Q: What does PBEsol on HSE06 geometries give for silicon on the zirconium site neighboring silicon on the zirconium site in monoclinic zirconia (charge -1, spin 1/2, about C1 symmetry, nucleus: Zr with 7 O at 2.03 to 2.31 Å, 5.79 Å from the atom with the most spin) (remark: hardly checked against measurements for such a metal; this charge is never the stable one; the orbital term is left out, and may be large; the isotropic part lacks core polarization)?
A: The Zr-91 spin-dipolar hyperfine constant A_dip (A∥ = A_iso + 2A_dip) is 0.78 MHz.

Q: What does r²SCAN on HSE06 geometries give for scandium on the hafnium site in ordered Hf0.5Zr0.5O2 (Pc) (polar orthorhombic phase, Hf and Zr in alternate (001) planes, charge +1, spin 1, about C1 symmetry, nucleus: Zr with 7 O at 2.10 to 2.24 Å, 2.16 Å from the atom with the most spin) (remark: a lower, rearranged state exists; the isotropic part lacks core polarization; in a test radical the isotropic part was over 25% off the all-electron value)?
A: The Zr-91 spin-dipolar hyperfine constant A_dip (A∥ = A_iso + 2A_dip) is 0.28 MHz.